First-principles data

- ErAl3C3 in P63/mmc: HSE06 hybrid DFT (remark: 4f levels left out) computed band gap 0.62 eV
- monoclinic NbTe4V in P2/m: r2SCAN+rVV10 computed band gap 0.00 eV
- orthorhombic GeNi2Rh2Si in Pmc2_1: HSE06 hybrid DFT computed band gap 0.00 eV
- PbPdCl4 in I-4m2: HSE06 hybrid DFT computed band gap 2.45 eV